Computed values

When orthorhombic NbTa(100) surface in Cmmm (film thickness 9.8 Å) is calculated with PBE, the work function is 3.64 eV.
We ran rVV10 on FeB-type hafnium monosilicide(100) surface (film thickness 3.5 Å) and found that its work function is 3.51 eV.
We ran optB88-vdW on monoclinic V2W3(110) surface in C2/m (film thickness 12.3 Å) and found that its work function is 4.15 eV.
We ran RPBE on the (100) surface of NaAlGe in P4/nmm (8.4 Å film) and found that its work function is 3.12 eV.
We ran r2SCAN on the (10-10) surface of hcp Hf in P63/mmc (13.7 Å film) and found that its work function is 3.91 eV. Experiment gives Hf (hcp, P63/mmc) a work function of 3.9 eV (photoemission).
When a (110) film of LiAg (about 13 Å thick, with Ti for the outermost Li) is calculated with PBEsol, the work function is 4.11 eV.
We ran PBEsol on orthorhombic AuCuSn2(010) surface in Pnnm (film thickness 7.3 Å) and found that its work function is 4.27 eV.
When orthorhombic molybdenum nickel boride(010) surface (film thickness 6.7 Å) is calculated with r2SCAN, the work function is 5.10 eV.
When a (110)-oriented film of HfRu (~9 Å thick, outermost Hf replaced by Zr) is calculated with PBEsol, the work function is 3.92 eV.
When a (0001)-oriented film of tungsten disilicide (~9 Å thick, outermost Si replaced by Cu) is calculated with r2SCAN, the work function is 4.92 eV.
We ran rev-vdW-DF2 on rock-salt lanthanum monoselenide(110) surface (film thickness 12.8 Å) and found that its work function is 2.79 eV.
We ran PBE+D3(BJ) on a substitutional silver impurity at the tin site (AgSn) (site 2 of 2) in a sheet of CdSn3O4 (16.7% Ag doping) (remark: doubtful) and found that its work function is 4.91 eV.
When cubic VCoSi(110) surface in F-43m (film thickness 5.7 Å) is calculated with r2SCAN, the work function is 4.49 eV.
When a (001)-oriented film of BaPtSi (film thickness ~10 Å, plane indexed on the ordered lattice, Ag replacing the outermost Pt atoms) is calculated with PBE, the work function is 2.95 eV.
We ran PBE on the (111) surface of L12 MnNi3 in Pm-3m (4.1 Å film) and found that its work function is 4.71 eV.
We ran r2SCAN on orthorhombic YGe3(001) surface in Cmcm (film thickness 9.7 Å) and found that its work function is 4.09 eV.
When orthorhombic titanium monoselenide(001) surface in Pnma (film thickness 12.5 Å) is calculated with PBE, the work function is 3.97 eV.
We ran PBE on a (101)-oriented film of AgIn2 (~9 Å thick) and found that its work function is 3.98 eV.
We ran PBEsol on orthorhombic PtNiGeSi(010) surface in Pmc21 (film thickness 17.7 Å) and found that its work function is 4.79 eV.
When the (010) surface of IrCu3Al5 in Imm2 (13.0 Å film) is calculated with PBE, the work function is 4.34 eV.
We ran r2SCAN on a (001)-oriented surface of naquite (iron monosilicide) (film thickness 6.6 Å) (remark: doubtful) and found that its work function is 4.49 eV.
We ran PBE on a (001)-oriented film of copper (~11 Å thick, outermost Cu replaced by Pd) and found that its work function is 5.12 eV.
We ran PBEsol on tetragonal Ru2PtNi2Al5(110) surface in P4/mmm (film thickness 6.4 Å) and found that its work function is 4.79 eV.
We ran PBEsol on trigonal FeCo2(11-20) surface in P-3m1 (film thickness 6.2 Å) and found that its work function is 4.42 eV.
We ran PBE on a neutral S vacancy in a sheet of TaS2 (36-atom cell) (remark: doubtful) and found that its work function is 5.08 eV.
We ran PBEsol on beta-thallium(111) surface (film thickness 16.1 Å) and found that its work function is 3.62 eV. Experimentally, Tl (β, Im-3m) has a work function of 3.78 eV (polycrystal, 533 K, photoemission).
We ran revPBE on tetragonal diiron arsenide(001) surface in P4/nmm (film thickness 11.6 Å) and found that its work function is 3.75 eV.
When tetragonal PbBi(110) surface in P4/mmm (film thickness 9.8 Å) is calculated with PBE, the work function is 3.69 eV.
We ran PBEsol on orthorhombic PdNiGe2(100) surface in Pmn21 (film thickness 8.8 Å) and found that its work function is 4.69 eV.
When rutile-type nickel(II) fluoride(001) surface (film thickness 7.7 Å) is calculated with PBEsol (remark: doubtful), the work function is 5.20 eV.
When the (001) surface of Fe4B3 in C2/c (3.7 Å film) is calculated with PBE, the work function is 4.46 eV.
We ran LDA on orthorhombic Cs2ZrPAs(100) surface in Immm (film thickness 10.4 Å) and found that its work function is 3.07 eV.